Within optB86b-vdW on r2SCAN geometries, Al_i diffusion in hafnium(IV) carbide (space group Fm-3m) (remark: not checked against measurements) is found to have a migration barrier (in all three dimensions) of 2.11 eV and a solution energy at the highest saddle (against bulk Al) of 8.43 eV.
diffusion of the pair of substitutional Ge and a vacancy on Al sites in bulk L12 Al3Sc was studied in GGA-PBEsol (remark: not checked against measurements), where its migration barrier equals 1.15 eV.
Within RPBE, diffusion of the pair of substitutional Si and a vacancy on Ta sites along the (10-12) twin boundary in WC-type TaN (remark: not checked against measurements) is found to have a migration barrier (along [1-210]) of 3.20 eV and a migration barrier (along [10-1-1]) of 3.94 eV.
diffusion of the pair of substitutional Zn and a vacancy on Al sites along the coincidence interface of Al3Sc(111) with O-terminated α-quartz SiO2(0001) (3:4 coincidence cell, rotation angle 30°, SiO2 strained by 1.7% and 1.7%) was studied in GGA-PBEsol (remark: the same calculation in r2SCAN missed its lab check; an idealized interface; a lower structure may exist), where its migration barrier (along [10-1]) equals 2.53 eV, its migration barrier (along [-12-1]) equals 2.53 eV, its migration barrier in the easiest direction minus the bulk's equals 1.51 eV and its migration barrier in the easiest direction minus the bulk's, plus the segregation energy equals -0.42 eV.
Ru_i diffusion in zinc-blende ZnS (space group F-43m) (path: the lowest for long-range travel, charge 0) was studied in GGA-PBEsol (remark: not checked against measurements), where its migration barrier equals 0.62 eV, its migration volume (positive if pressure raises the barrier) equals 8.4 Å³, its slope of the migration barrier with tensile biaxial strain in the (001) plane (minimum over orientations) equals -42 meV/%, its slope of the migration barrier with tensile biaxial strain in the (001) plane (maximum over orientations) equals -14 meV/%, its slope of the migration barrier with tensile strain under uniaxial stress along [110] (minimum over orientations) equals -42 meV/% and its slope of the migration barrier with tensile strain under uniaxial stress along [110] (maximum over orientations) equals 0 meV/%.
Within optB86b-vdW on r2SCAN geometries, Rh_i diffusion in columbium carbide (space group Fm-3m) (remark: not checked against measurements) is found to have a migration barrier (in all three dimensions) of 1.83 eV and a solution energy at the highest saddle (against bulk Rh) of 8.78 eV.
Diffusion of the S_O-V_O complex in alpha-aluminum(III) oxide (path: the lowest for long-range travel within one plane, charge 0) was studied in r²SCAN (remark: a doubtful electronic state; not checked against measurements), where its migration barrier equals 4.79 eV.
Within GGA-PBEsol, Mo_i diffusion in ZB gallium monoarsenide (path: the lowest for long-range travel, charge 0) (remark: a change of spin could lower the barrier) is found to have a migration barrier of 1.64 eV.
Within HSE, Cr_i diffusion in rutile germanium(IV) oxide (space group P4_2/mnm) (path: the lowest for long-range travel along one line, charge +3) (remark: not checked against measurements) is found to have a migration barrier of 1.72 eV.
Within optB86b-vdW on r2SCAN geometries, vacancy-mediated migration of Sc in zirconium disilicide (space group Cmcm) (Zr-site substitution with a V_Zr partner, c < a < b setting) (remark: not checked against measurements; activation energies built on it missed their lab check) is found to have a migration barrier (along [100]) of 5.07 eV, a upper bound on the migration barrier (within the (010) plane) of 5.08 eV, a upper bound on the migration barrier (in all three dimensions) of 5.49 eV and a top of the highest hop in which the guest moves (above the lowest guest-vacancy pair) of 5.03 eV.
Vacancy-mediated migration of Bi in niobium disilicide (space group P6_222) (replacing silicon, with a silicon-site vacancy as its partner) was studied in RPBE on r2SCAN geometries (remark: not checked against measurements; activation energies built on it missed their lab check), where its migration barrier (along [001]) equals 1.27 eV, its upper bound on the migration barrier (in all three dimensions) equals 1.41 eV and its top of the highest hop in which the guest moves (above the lowest guest-vacancy pair) equals 0.46 eV.
La migration by the vacancy mechanism in Nb2N (space group P-31m) (on Nb's site, paired with a vacancy of Nb) was studied in PBEsol on r2SCAN geometries (remark: not checked against measurements; activation energies built on it missed their lab check), where its migration barrier (within the (001) plane) equals 4.01 eV, its upper bound on the migration barrier (in all three dimensions) equals 4.26 eV and its top of the highest hop in which the guest moves (above the lowest guest-vacancy pair) equals 3.98 eV.
Within HSE06 on r2SCAN geometries, Ag_i diffusion in iridium(IV) oxide (space group P4_2/mnm) (remark: not checked against measurements; a structure wasn't relaxed in its final electronic state; a hybrid on so coarse a k-mesh is unreliable in a metal) is found to have a migration barrier (along [001]) of 0.03 eV.
Vacancy-mediated migration of K in nickel monoaluminide (space group Pm-3m) (replacing aluminum, with an aluminum-site vacancy as its partner) was studied in PBEsol on r2SCAN geometries (remark: not checked against measurements; activation energies built on it missed their lab check), where its migration barrier (in all three dimensions) equals 2.52 eV and its top of the highest hop in which the guest moves (above the lowest guest-vacancy pair) equals 2.52 eV.
Vacancy-mediated migration of Ca in cobalt disilicide (space group Fm-3m) (replacing silicon, with a silicon-site vacancy as its partner) was studied in r²SCAN (remark: not checked against measurements; an upper bound; activation energies built on it missed their lab check), where its migration barrier (in all three dimensions) equals 3.57 eV.
Vacancy-mediated migration of Be in moly disilicide (space group I4/mmm) (replacing silicon, with a silicon-site vacancy as its partner) was studied in optB86b-vdW on r2SCAN geometries (remark: not checked against measurements; activation energies built on it missed their lab check), where its migration barrier (within the (001) plane) equals 0.50 eV, its upper bound on the migration barrier (in all three dimensions) equals 1.42 eV and its top of the highest hop in which the guest moves (above the lowest guest-vacancy pair) equals 0.50 eV.